BAs [F-43m, cubic], tensile loading in the [211] direction, uniaxial stress state by r2SCAN → energy relative to the unstrained structure at 15% tensile strain 229.6 meV atom⁻¹, energy relative to the unstrained structure at 16.2% tensile strain 260.7 meV atom⁻¹, energy relative to the unstrained structure at 17.5% tensile strain 291.7 meV atom⁻¹, energy relative to the unstrained structure at 18.1% tensile strain 306.6 meV atom⁻¹, energy relative to the unstrained structure at 18.8% tensile strain 321.4 meV atom⁻¹, energy relative to the unstrained structure at 20% tensile strain 348.6 meV atom⁻¹
baddeleyite-type HfO2, Mg-Ta pair (MgHf–TaHf), in the q = -1 charge state by r2SCAN (remark: such values missed their lab check) → initial-state chemical shift of the oxygen 1s binding energy for one atom 1.2 Å from the centre of the defect, referenced to the perfect lattice -0.25 eV, initial-state chemical shift of the oxygen 1s binding energy for one atom 1.3 Å from the centre of the defect, referenced to the perfect lattice -0.01 eV, initial-state chemical shift of the oxygen 1s binding energy for one atom 2.4 Å from the centre of the defect, referenced to the perfect lattice 0.36 eV, initial-state chemical shift of the oxygen 1s binding energy for one atom 2.5 Å from the centre of the defect, referenced to the perfect lattice -0.80 eV, oxygen 1s initial-state core-level shift (CLS) in binding energy with respect to the pristine crystal, for the one atom with the lower value among 2 inequivalent types 2.7 Å from the center of the defect -0.51 eV, initial-state ΔEB(O 1s) w.r.t. perfect crystal (one atom at r = 2.7 Å from defect center, higher-valued of 2 site types at this r) -0.09 eV
amorphous Ga2O3 (a-Ga2O3), O atom (bonded to 3 Ga; 2.68 Å from the defect) at interstitial H (charge -1; as H on metal; nearest metals Ga at 1.7 Å, Ga at 1.9 Å, Ga at 2.8 Å, Ga at 3.2 Å and Ga at 3.3 Å) by r2SCAN (remark: not checked against measurements; a learned potential made the glass; usually not the lowest form at this charge; without the cell's charged background, about 0.2 eV higher per unit of positive charge; with the core hole its sign may differ) → initial-state contribution to the O 1s binding energy shift from the average over O atoms in the defect-free film -0.18 eV, initial-state chemical shift of the O 1s XPS binding energy from the same atom's defect-free value -0.38 eV
amorphous In2O3 (in cells of 150 atoms) by r2SCAN (remark: a learned potential made the glass) → mean indium–oxygen bond length 2.190 Å, mean CN(In) 5.65, mean CN(O) 3.77
P replacing Ni at the (111) twin boundary in NiSi with the MnP structure, area per solute atom of 1.14 nm² by PBEsol (remark: not checked against measurements; the cut leaves faces that lie above the crystal's plain ones) → ΔW_sep per solute atom (Rice-Wang), solute at the most stable site of either fracture surface, negative for embrittlement -2.45 eV
reaction Ru(cymene)(chd)* + O* → Ru(cyclo[C(C(CH3)2)CHCHC(CH3)CHCH])(chd)* + OH* on Ru(0001) precovered with 7.5 O per nm², 1.59 nm² cell, chd: 1,3-cyclohexadiene, cymene: p-cymene by rev-vdW-DF2 (remark: this method missed its lab check on clean surfaces' barriers; it binds differently on the clean surface; the clean surface's cell may differ in width) → ΔETS relative to the clean surface (gas-phase reference for both) 0.76 eV
Si-N bond scission by aqueous H3PO4 in SiF3-N(SiH3)2 (a model cluster for Si3N4), microsolvated by 2 extra waters, 1 mol/L etchant, associative route by PBE0-D3(BJ)/SMD//B3LYP-D4 (remark: this method missed its lab check; in ωB97M-V/SMD it lies below a neighboring minimum, so is no barrier from that side) → TS2 free energy referenced to the free reactants (H-transfer step, T = 25 °C) 18.5 kJ mol⁻¹
reactant complex of the gas-phase protolysis Sc(acac)3 + CH3OH → Sc(CH3O)(acac)2 + Hacac, singlet; Hacac: acetylacetone (enol), acac: acetylacetonate by ωB97M-V//ωB97X-D3(BJ) (remark: not checked against measurements) → 298 K enthalpy referenced to the isolated reactants -37.1 kJ mol⁻¹
SiC [F-43m], Nb on Si's site at the C core of the 30° Shockley partial, Burgers vector 1/6⟨112⟩, line along ⟨110⟩, glide plane (111), core structure: glide set, with its core atoms paired along the line, one defect per 12.3 Å of line by r2SCAN (remark: this method missed its lab check in Si) → binding energy to the dislocation (positive = attractive) at a Fermi level 0.49 eV above the VBM 0.94 eV, binding energy to the dislocation (positive = attractive) at a Fermi level 1.72 eV above the VBM 1.87 eV
reaction of adsorbed CH3OH with adsorbed O to give adsorbed CH3O and adsorbed OH on Mo(110) pre-covered with 10.7 O atoms per nm², 1.12 nm² of surface per periodic cell by optB88-vdW//rev-vdW-DF2 (remark: the same calculation in rev-vdW-DF2 missed its lab check on clean surfaces' barriers; the layer has a lower arrangement that the search missed; the layer rearranges into a higher form than its reference, and a lower one may exist) → ETS − EIS, with the reactants adsorbed separately as the initial state 0.62 eV, ΔETS relative to the clean surface (gas-phase reference for both) 0.75 eV
aluminum nitride (AlN), Ca-Sc pair (CaAl–ScAl), charge +1, spin 1, about Cs symmetry, nucleus: N with 4 Al at 1.85 to 1.90 Å, 2.8 Å from the atom with the most spin, mean of 2 alike by HSE06 → spin-up minus spin-down p occupation in the atom's PAW sphere 0.043 electrons
adsorbate-free anatase TiO2(101), ordered monolayer of the thiol C11H25NS (R-SH → RS* + H*, R = 11-aminoundecyl, H* on a surface anion) by rev-vdW-DF2 (remark: this kind of calculation missed its lab check; at one density or more, protons moved, so the layer isn't quite the equation's product) → coverage Γ of lowest E per molecule (tested at 2.58, 3.45 and 5.17) 2.58 molecules/nm²
a-In–Ga–Zn–O with cation ratio In:Ga:Zn = 3:2:1, O atom (bonded to 3 In and 1 Ga; 3.81 Å from the defect) at an O vacancy holding one H (charge +1; as H on metal; the missing O was bonded to 3 In; nearest metals In at 2.0 Å, In at 2.5 Å, In at 3.2 Å, In at 3.3 Å and Ga at 3.5 Å) by HSE06 on r2SCAN geometries (remark: such values missed their lab check; a learned potential made the glass; the sign means little, as η is near 1) → ¹⁷O NMR quadrupolar coupling parameter C_Q -2.47 MHz
amorphous InGaO_x (In/Ga = 1/2), O atom (bonded to 3 Ga; 3.86 Å from the defect) at an O vacancy (charge +2; the missing O was bonded to 1 In and 2 Ga; nearest metals Ga at 2.4 Å, In at 2.5 Å, Ga at 2.5 Å, In at 3.1 Å and Ga at 3.6 Å) by r2SCAN (remark: not checked against measurements; a learned potential made the glass; includes a lasting rearrangement of the glass; without the cell's charged background, about 0.2 eV higher per unit of positive charge; with the core hole its sign may differ) → initial-state contribution to the O 1s binding energy shift from the average over O atoms in the defect-free film 0.29 eV, initial-state chemical shift of the O 1s XPS binding energy from the same atom's defect-free value 0.09 eV
monolayer SnS2 on a polar monolayer of CuGaP2Se6, √3×√3 on 1×1 cells, rotated by 30°, the polar layer strained to fit, the polar layer's dipole away from SnS2, which lies on its side without the Cu by r2SCAN+rVV10 (remark: not checked against measurements) → interlayer binding energy 15.70 meV/Å², interlayer separation measured between the facing planes of atoms 3.190 Å, vacuum-to-vacuum electrostatic potential step (top minus bottom) -0.454 V, interfacial electron transfer from the polar layer to the SnS2 layer 3.77 ×10¹² cm⁻²
low quartz (SiO2), Ga-Cu pair (Ga_Si–Cu_i), charge -1, spin 1/2, about C1 symmetry, nucleus: O with 2 Si at 1.60 to 1.64 Å, 3.24 Å from the atom with the most spin by r2SCAN on HSE06 geometries (remark: this charge is never the stable one) → e²qQ/h for ¹⁷O -4.97 MHz, ∫(ρ↑ − ρ↓) dV over the atom's Voronoi cell 0.036 electrons
In vacancy close to the interface between Al2O3 and the In-terminated InP(001) surface, at 6.5 Å into InP off interface 1, the cation-terminated InP (001) upper face bordering Al2O3, with bonds to 4 P by HSE06 (remark: one site in one model; the defect moves or rebonds away from this site) → total spin magnetic moment (q = 0) 1 μ_B, d_min(P–P) across the vacancy, q = 0 2.25 Å, maximum Hirshfeld spin moment on a single atom (In), charge state 0 0.25 μ_B
HCOOH(ads) → HCO(ads) + OH(ads) on Rh(111) at an acac precoverage of 1.9 nm⁻², 1.57 nm² cell, acac: acetylacetonate by optB88-vdW//rev-vdW-DF2 (remark: not checked against measurements) → ΔEr (each adsorbed species calculated separately) -0.05 eV
bilayer of MoSiGeN4 (N-Ge-N-Mo-N-Si-N from the bottom) on WSi2N4 in AbBcBbA CaAbAaC stacking, stacking listed bottom to top, anions in uppercase, layers strained to a common in-plane lattice constant by rev-vdW-DF2 (remark: not checked against measurements) → E_rel vs. AbBcBbA BcCaCcB stacking 4.81 meV per unit cell, interlayer separation measured between the facing planes of atoms 2.960 Å, electrostatic potential offset between vacuum plateaus (top minus bottom) 477.2 mV, interlayer shear mode of rigid layers 14.7 cm^-1, layer-breathing mode (LBM) frequency for rigid layers 28.1 cm^-1
theta-Al2O3 [C2/m], Si on Al's site next to a vacancy of O, charge +1, at a 3-fold site of O, C1 symmetry by r2SCAN → average Si–O bond length over 3 bonds to the defect Si 1.702 Å, total spin magnetic moment 0 μ_B
amorphous InGaO_x (In/Ga = 1/5), O atom (of a hydroxyl; neighbours Ga at 1.99 Å (which has 5 O), Ga at 1.99 Å (4 O), Ga at 2.03 Å (5 O); H at 0.998 Å; 1.0 Å from the defect) at an O vacancy with two H 4.2 and 7.2 Å away (charge +2; as one H on metal and a hydroxyl; the missing O was bonded to 3 Ga; the metals nearest to the vacant site are Ga at 1.9 Å, Ga at 2.2 Å, Ga at 2.3 Å, Ga at 3.0 Å and Ga at 3.0 Å) by r2SCAN ΔSCF (remark: a learned potential made the glass; without the cell's charged background, about 0.2 eV higher per unit of positive charge) → ΔBE(O 1s) relative to the O mean in the defect-free film 2.06 eV
the transition state of the gas-phase ligand exchange Hf(N(CH3)2)4 + SiH2I2 → Hf(N(CH3)2)3I + SiH2IN(CH3)2, singlet path by ωB97X-D3(BJ) → d(Hf–N) of the breaking bond 2.28 Å, bond order (Mayer) of the Hf–N bond undergoing cleavage 0.48, d(Si–I) of the breaking bond 2.61 Å, bond order (Mayer) of the Si–I bond undergoing cleavage 0.88, length of the forming Hf–I bond 4.11 Å, Hf–I Mayer bond order (forming bond) 0.11
gaseous Hf(C8H13O3)4 (C8H13O3 has SMILES CC([O-])=CC(=O)OC(C)(C)C), from the crystal with space group I41/a, 2 formula units per primitive cell, hypothetical packing copied from the Zr analogue by rev-vdW-DF2 → lowest harmonic vibrational frequency 8 cm^-1
a-In–Ga–Zn–O with cation ratio In:Ga:Zn = 1:2:1, O atom (bonded to 1 In, 1 Ga and 1 Zn at 1.83 to 2.13 Å), pristine structure from quench run 6 by r2SCAN with semicore states (remark: such values missed their lab check; a learned potential made the glass) → ¹⁷O NMR quadrupolar coupling parameter C_Q 4.77 MHz
amorphous InZnO_x (In/Zn = 1/5), O atom (bonded to 4 Zn; 2.96 Å from the defect) at interstitial H (charge -1; as H on metal; nearest metals Zn at 1.7 Å, Zn at 1.7 Å, Zn at 1.7 Å, Zn at 3.3 Å and Zn at 3.4 Å) by r2SCAN (remark: not checked against measurements; a learned potential made the glass; usually not the lowest form at this charge; without the cell's charged background, about 0.2 eV higher per unit of positive charge; with the core hole its sign may differ) → initial-state contribution to the O 1s binding energy shift from the average over O atoms in the defect-free film 0.62 eV, initial-state chemical shift of the O 1s XPS binding energy from the same atom's defect-free value 0.18 eV
the aqueous cleavage of the Si-Si bond of Si(OH)3-Si(SiH3)(GeH3)2 (a cluster model of SiGe) by F⁻, 3 further explicit waters, etchant at 1 mol/L, associative path by r2SCAN-D4/SMD//B3LYP-D4 (remark: this method missed its lab check) → G(reactant complex) − G(separated reactants) at 25 °C 5.3 kJ mol⁻¹, Gibbs free energy of the first transition state (Si-F bond formation) relative to the separated reactants at 25 °C 36.6 kJ mol⁻¹, G_rel of the 1st intermediate (adduct, T = 25 °C, referenced to separated reactants) 22.5 kJ mol⁻¹, G_rel of the second TS (Si–Si bond rupture, 25 °C, zero at the isolated reactants) 26.2 kJ mol⁻¹, ΔG(separated reactants → Int2) at 25 °C, with the bond cleaved and a new substituent on the central atom -15.2 kJ mol⁻¹, ΔG(TS3, H transfer) vs. separated reactants at 25 °C -5.9 kJ mol⁻¹
Ta(NtBu)(NEt2)3 adsorbed on Si(111), with one CH3 on each top Si atom, not dissociated, surface concentration 0.65E14 cm-2 by HSE06-D3//r2SCAN+rVV10 (remark: not checked against measurements) → adsorption energy E_ads (negative = exothermic) -0.84 eV
aqueous cleavage of the Si-Ge bond of SiH-Ge at a corner of a ten-atom cage cut from silicon and capped with H, as on a (111) face, with Si elsewhere (a cluster model of SiGe) by F⁻, microsolvated by 3 extra waters, 1 mol/L etchant, associative route by LC-ωPBE-D3(BJ)/SMD//B3LYP-D4 (remark: this method missed its lab check; no saddle was found, so a constrained structure stands in for it) → ΔG(isolated reactants → transition state 2) for cleavage of the Si–Ge bond at 25 °C 111.0 kJ mol⁻¹, ΔG(TS3, Si–O formation) vs. separated reactants at 25 °C 114.2 kJ mol⁻¹
amorphous InGaZnO4 surface with OH at an areal density of 6.9 nm⁻², surface O atom (bonded to H and Ga, and to Zn of the adsorbate; donating an H bond to O; level with the adsorbate-free surface's top heavy atom) beside intact adsorbed ZnEt2, coverage 0.43 × 10¹⁴ cm⁻² by r2SCAN+rVV10 (remark: one small patch, and a learned potential made the glass; the surface is metastable, as it has a lower form) → bonded O–H distance 0.98 Å, bonded O–Ga distance 1.81 Å, interatomic distance of the O-Zn bond (substrate to adsorbate) 2.13 Å, hydrogen-bond distance from the donated H to the O acceptor 1.94 Å
Zr-N cleavage by aqueous HF2⁻ etchant on surface-oxidized Zr nitride (surface cluster model ZrF3-NH2), extra explicit waters: 3, etchant: 1 M, path: new group binds to the metal first by PBE0-D3(BJ)/SMD//B3LYP-D4 (remark: this method missed its lab check; includes the metal's uptake of water; the metal may hold too few waters) → G(reactant complex) − G(separated reactants) at 25 °C -126.0 kJ mol⁻¹, ΔG_TS1 referenced to the separate reactants (Zr–F bond making and H transfer, T = 25 °C) -97.2 kJ mol⁻¹, Gibbs free energy at 25 °C of intermediate Int1 (after the metal binds a new ligand other than water, before bond cleavage) referenced to the infinitely separated reactants -156.7 kJ mol⁻¹, Gibbs free energy change ΔG on going from the separated reactants to the second TS (Zr–F bond formation) at 25 °C -128.3 kJ mol⁻¹, Gibbs energy of the 2nd intermediate with respect to the infinitely separated reactants at 25 °C (bond retained, new group other than water coordinated to the metal) -188.8 kJ mol⁻¹, Gibbs free energy change from the isolated reactants to transition state 3 (zirconium–nitrogen bond scission) at 25 °C -142.0 kJ mol⁻¹
interstitial H near the interface of nitrided SiO2 on Si0.75Ge0.25(110) strained to Si, 9.5 Å into the Si0.75Ge0.25 from interface 1, bonded to 2 Si at charge +1, bonded to 1 Si at charge -1 by HSE06 (remark: one site in one model; a metastable level; this method missed its lab check) → Fermi level position above the Si0.75Ge0.25 VBM where the stable charge state changes between +1 and 0 0.72 eV, E_CBM(Si0.75Ge0.25) − ε(+1/0) 0.18 eV, (+1/0) charge transition level above the VBM of amorphous SiO2 4.48 eV, trap depth below the conduction band of amorphous SiO2, +1/0 transition 2.99 eV, Fermi level position above the Si0.75Ge0.25 VBM where the stable charge state changes between 0 and -1 0.28 eV, E_CBM(Si0.75Ge0.25) − ε(0/-1) 0.62 eV
amorphous GaZnO_x (Ga/Zn = 1/5), O atom (bonded to 4 Zn; 3.65 Å from the defect) at interstitial H (charge +1; as a hydroxyl; nearest metals Zn at 2.5 Å, Zn at 2.6 Å, Zn at 2.6 Å, Zn at 2.7 Å and Zn at 2.7 Å) by r2SCAN (remark: such values missed their lab check; a learned potential made the glass; includes a lasting rearrangement of the glass) → ¹⁷O NMR quadrupolar coupling parameter C_Q -2.35 MHz, quadrupolar asymmetry 0.68